Simulation summary

formula & system & functional & remark & result \\
\hline
single N-for-O substitution in an amorphous oxide with cation composition In:Ga:Zn = 2:1:3 & O site, pre-defect bonds 1.88/1.92 Å to Zn and 2.04 Å to In, EF = EC, vs. ½N₂ and ½O₂ & DFT (r2SCAN) & a learned potential made the glass; not checked against measurements, and a related check on crystals missed; a single hole may be bound too weakly; one site in one model & energy of formation for charge state 0 4.36 eV \\
(2×2)-O/Ru(0001) (0.25 ML, hcp hollow) & surface Ru atom (bonded to 9 Ru, and to N of the adsorbate; 1.2 Å below the adsorbate-free surface's top heavy atom) beside intact adsorbed N2H4, at a coverage of 0.99/nm² & r2SCAN on r2SCAN+rVV10 geometries & - & atoms-in-molecules (AIM) charge on Ru in the ground state 0.14 e; Bader charge of Ru with the core hole (hole charge included) -0.17 e \\
gas-phase reaction SiMe3(NHtBu) → SiMe3 + NHtBu & - & a collision-limit estimate on r2SCAN-D4//PBE0-D3(BJ) & not checked against measurements & log₁₀ of the upper-bound high-pressure-limit rate coefficient in s⁻¹ at 200 °C -23.3; log₁₀ of the upper-bound high-pressure-limit rate coefficient in s⁻¹ at 300 °C -15.7; log₁₀ of the upper-bound high-pressure-limit rate coefficient in s⁻¹ at 400 °C -10.4 \\
Mo(110) surface with a 1/2 ML (2×1) oxygen overlayer in threefold sites & C atom (bonded to H and 2 C; one of 3 alike) of intact adsorbed pyridine, at a coverage of 0.89/nm² & RPBE ΔSCF on r2SCAN+rVV10 geometries & its lab check passed, but had no case like this & C 1s core-electron binding energy (CEBE) from EF on a scale anchored to one measured line 284.59 eV \\
amorphous In-Ga-Zn-O (In:Ga:Zn = 1:3:6) & In atom (bonded to 4 O and 1 H; to 5 O without the defect; 1.92 Å from the defect) at an O vacancy holding one H (charge +1; as H on metal; the missing O was bonded to 1 In and 2 Zn; nearest metals Zn at 1.9 Å, In at 2.1 Å, Zn at 2.4 Å, Zn at 3.0 Å and Zn at 3.0 Å) & LAK on r2SCAN geometries & such values missed their lab check, which had only other elements; a learned potential made the glass & C_Q(¹¹⁵In) -305 MHz \\
one F atom replacing one O atom in a-InGaZnO₄ cooled at a rate of 3 K ps⁻¹ & O site, pre-defect bonds 1.84/1.86 Å to Ga and 2.20 Å to In, EF = EC, vs. ½F₂ and ½O₂ & HSE06 (relaxed in HSE06) & a learned potential made the glass; not checked against measurements; one site in one model & energy of formation for charge state +1 0.15 eV; energy of formation for charge state -1 1.29 eV \\
clean (001) face of TiSi₂ in the C54 structure & C atom (bonded to 3 H and Si, and to Ti of the surface; one of 2 alike) of intact adsorbed SiMe3(NHSiMe3), at a coverage of 0.64/nm² & r2SCAN on r2SCAN+rVV10 geometries & the thin slab distorts; the surface is metastable, as it has a lower form; a bond of the surface opens & atoms-in-molecules (AIM) charge on C in the ground state -0.84 e; Bader charge of C with the core hole (hole charge included) -1.51 e; Bader electrons gained by the adsorbate upon core-hole creation (overestimates the charge transfer) 0.33; difference between the highest and lowest initial-state C 1s shifts of like atoms 0.12 eV \\
bare (100)-oriented TiN relative to amorphous Si₃N₄ with surface group densities of 4.3 nm⁻² for NH₂ and 4.3 nm⁻² for NH & initial uptake of RuO4 after the inhibitor butylamine (100 Pa; a layer with a one-molecule gap in each cell wherever it stays), under 10 Pa of precursor & transition-state theory on rev-vdW-DF2//r2SCAN+rVV10 (no better than guessing on published processes) & this method missed its lab check on sticking probabilities; first steps on ideal surfaces, not a film's selectivity; one patch of a glass that a learned potential made; the limits are for a further step that takes 1 s or no time; the slab has a lower form; this approach missed its lab check on selectivity; uptake on Si3N4 is rough; uptake on TiN(100) is rough & lower limit of log10(uptake rate on TiN(100) / uptake rate on Si₃N₄) at 350 °C 7.8; upper bound on log10(r_TiN(100)/r_Si₃N₄) at 350 °C 10.1 \\
amorphous SiO₂ surface bearing 4.1 OH groups per nm² & reaction [C6H4N3]* + Ru(EtCp)2 → EtCp* + [C6H4N3]Ru(EtCp) (Ru(EtCp)2 = bis(ethylcyclopentadienyl)ruthenium) at a full inhibitor layer of benzotriazole (bound by benzotriazole + OH* → C6H4N3* + H2O; 2.1 per nm²), cell footprint 1.45 nm², gas pressure set to 10 Pa & transition-state theory on r2SCAN+rVV10 & not checked against measurements; a higher saddle may lie on the way; from a constrained structure, not a true saddle; one patch of a glass that a learned potential made; the slab has a lower form; with estimated vibrations & log10 of the frequency factor for reaction of the adsorbed molecule in s⁻¹ at 250 °C 11.1; common logarithm of the forward reaction rate coefficient (per second, from the adsorbed state) at 250 °C -32.2 \\
Cl atom loss from gaseous WF₄Cl₂ to form WF₄Cl & - & r2SCAN-D4//ωB97X-D3(BJ) & not checked against measurements & dissociation energy at 0 K 3.33 eV \\
O vacancy near the amorphous HfO₂/amorphous In₃GaZn₂O₈ interface & distance from interface 1 into the amorphous In₃GaZn₂O₈: 6.4 Å & HISS & one site in one model; one charge is only metastable; the glass itself may hold the carrier; a lower structure may be missing; the same calculation in HSE06 missed its lab check & trap energy ET − EV for the +2/0 transition, with respect to the a-In₃GaZn₂O₈ valence band 3.53 eV \\
bare NiSi(010), in the setting Pnma, whose b is the shortest axis & O atom (bonded to S, and to Si of the surface) of intact adsorbed SOCl2, coverage 0.89 per nm² & PBEsol ΔSCF on r2SCAN+rVV10 geometries & its lab check passed, but had no case like this; the thin slab distorts; the surface is metastable, as it has a lower form; at best metastable, as a reacted form is lower & O 1s core-electron binding energy (CEBE) from EF on a scale anchored to one measured line 532.23 eV \\
bare InP(110) & N atom (in C6H18HfN3; bonded to 2 C and Hf; one of 2 alike) of the adsorbed product of the step Hf(NMe2)4 → Hf(NMe2)3* + NMe2*, coverage 0.68 per nm² & r2SCAN+rVV10 & the product may have lower forms & N–C bond length 1.45 Å; N–Hf bond length 1.99 Å; vertical distance above the highest heavy atom of the adsorbate-free surface 2.7 Å \\
(2×1)-reconstructed Si(100) surface with each dimer atom capped by a single Cl & etch step (*Si)2(*SiCl)SiCl + HCl(g) → (*Si)2SiCl2 + *SiHCl (HCl breaking the Si-Si dimer bond; doped with P; P in place of a subsurface Si, two bonds from the site), 1.18 nm² surface cell & r2SCAN+rVV10 & a state is metallic, and so sensitive to the k-mesh & change in the slab's outward dipole per simulation cell on going from the unreacted surface to the saddle point -0.17 e Å; partial atomic charge (Hirshfeld) of the reacting Cl in the transition structure -0.21 e; partial atomic charge (Hirshfeld) of the reacting H in the transition structure -0.04 e \\
isolated neutral Zn–Se diatomic system & spin treatment: unrestricted, state: lowest found & scalar-relativistic CCSD(T) & unlike r2SCAN's & Nα − Nβ at R = 0.5 Å 0.00 \\
wurtzite ZnO with Be on 8.33% of the cation sites & (0001) film at +2% biaxial strain, one quasi-random Zn44Be4O48 cell & DFT-PBEsol & the same calculation in r2SCAN+rVV10 missed its lab check & ion-clamped dielectric constant perpendicular to c 4.88; ε∞,∥ 4.90 \\